Calculated properties

We ran HSE06 on KLaO<sub>2</sub> (P4/nmm, no. 129) and found that its calculated energy band gap is 3.7 eV.

We ran r²SCAN on Pr<sub>2</sub>MgAu<sub>5</sub>Hg<sub>2</sub> (R-3m, no. 166) and found that its density ρ is 12.59 g/cc, its formation energy ΔE<sub>cp</sub> relative to the most competing phases is 55 meV/atom and its DOS at E<sub>F</sub> is 0.46 per eV per atom.

When LiBI<sub>4</sub> (I-4, no. 82) is calculated with r2SCAN+rVV10, the density ρ is 4.18 g/cc and the cohesive energy of the solid is 2.77 eV per atom.

We ran PBEsol on YbGa (Pm-3m, no. 221) and found that its phonon-limited resistivity along the most conductive direction at 300 K is 18.24 μΩ-cm, its resistivity anisotropy ρ<sub>max</sub>/ρ<sub>min</sub> is 1.00, its electron-phonon resistivity at 77 K in the Ziman approximation is 3.70 μΩ-cm, its temperature coefficient of the phonon-limited resistivity at 300 K is 0.346 % per K, its Drude relaxation time at 300 K is 13.2 fs and its ħω_p (PBEsol) is 4.51 eV.

We ran phonons alone in PBEsol, at 300 K on LaYCd<sub>2</sub>In<sub>2</sub> (P3m1, no. 156) and found that its electron λ<sub>mfp</sub>(300 K) is 23.2 nm.

We ran r²SCAN on Sr<sub>4</sub>Re<sub>7</sub>O<sub>28</sub>Cl (P2, no. 3) and found that its E<sub>f</sub> is -2.2 eV per atom.

We ran a calculation of effective masses (r2SCAN on HSE06's structure, without spin-orbit coupling) on K<sub>2</sub>AgPdCl<sub>5</sub> (P4/mmm, no. 123) and found that its hole effective mass in the lightest direction is 0.56 m_e, its effective hole mass m<sub>h</sub>* along the direction of largest mass is 0.75 m_e, its vertical energy spacing from the valence band edge to the next band below is 0.66 eV, its minimum CB to CB+1 separation ΔE<sub>min</sub> around the CBM is 3.93 eV, its closest approach in energy of the top valence band to the next lower band around the VBM is 0.50 eV and its maximum electron or hole effective mass over all directions (r2SCAN) is 0.75 m_e.

We ran r2SCAN+rVV10 on RbGeI<sub>3</sub> (rubidium germanium triiodide) (Cc, no. 9) and found that its largest e<sub>33</sub> over all crystal orientations is 0.97 C/m², its maximum longitudinal piezoelectric strain coefficient is 109.8 pC/N, its piezoelectric voltage coefficient g<sub>33</sub> along the direction of its maximum is 520.3 mV m/N, its maximum shear piezoelectric coefficient is 124.6 pC/N, its hydrostatic piezoelectric coefficient d<sub>h</sub> is 60.6 pC/N and its maximum electromechanical coupling coefficient k_t² is 38.0 %.

When ZnI<sub>2</sub> (zinc diiodide) (C222, no. 21) is calculated with r2SCAN+rVV10, the E<sub>f</sub> is -0.7 eV per atom. In experiments on ZnI2 (I41/acd), the formation enthalpy is -208 kJ/mol (298 K).

We ran HSE06 on InCrBr3 (C2/c) and found that its calculated energy band gap is 2.7 eV.

We ran r2SCAN+rVV10 on γ-platinum dibismuthide and found that its integrated solar absorptance A<sub>sol</sub> of an optically flat surface is 36 % and its LSPR quality factor −ε′/ε″ (λ = 800 nm) is 0.00.

When LuScIr (Pnma) is calculated with the learned potential PET-MAD, at its own relaxed structure and not DFT's, the volume after relaxation with a machine-learning potential only is 20.77 Å³/atom, the ΔE<sub>f</sub> (MLIP-only relaxation) is -0.875 eV per atom and the energy above hull after MLIP-only relaxation is -25 meV/atom.